Computed values

r²SCAN predicts that NaN3 [C2/m] has a calculated energy band gap of 4.5 eV.
PBE gives chalcopyrite MgSiP2 [#122] a calculated energy band gap of 1.4 eV. As measured, MgSiP2 (I-42d) has a band gap of 2.03 eV (chalcopyrite).
PBE gives cubic CrNb3N3 [#221] a calculated energy band gap of 0.0 eV.
r2SCAN+rVV10 predicts that cubic Cs2InAsBr6 [#225] has a calculated energy band gap of 0.0 eV.
r²SCAN gives KTiF5 [Imma] a calculated energy band gap of 5.1 eV.
r²SCAN predicts that RbCa(O2)3 [Pm-3] has a calculated energy band gap of 0.8 eV.
r2SCAN+rVV10 predicts that As4TeSe5 [Cm] has a calculated energy band gap of 1.4 eV. In the lab, As2Se2.5Te0.5 (alloy, amorphous) shows an optical gap of 1.13 eV (298 K, photon energy where absorption coefficient is about 8 cm-1, optical transmission).
HSE06 predicts that cubic Rb2LiLuF6 [#225] has a calculated energy band gap of 9.1 eV.
r2SCAN+U predicts that tetragonal MnNbWO6 [#102] has a calculated energy band gap of 1.5 eV.
HSE06 predicts that rhombohedral MnVS2 [#166] has a calculated energy band gap of 1.8 eV.
HSE06 predicts that rhombohedral LiDyS2 [#166] (remark: 4f levels left out) has a calculated energy band gap of 2.7 eV.
r2SCAN+U predicts that rhombohedral MnFeO3 [#146] has a calculated energy band gap of 0.8 eV.
HSE06 predicts that tetragonal Ra4Bi2O [#139] has a calculated energy band gap of 1.0 eV.
r²SCAN gives monoclinic Ba2CrS4 [#11] a calculated energy band gap of 0.8 eV.
HSE06 gives triclinic Zr3N3ICl3 [#2] a calculated energy band gap of 1.8 eV.
r2SCAN0 gives MgSiF6 [Fm-3m] a calculated energy band gap of 11.5 eV.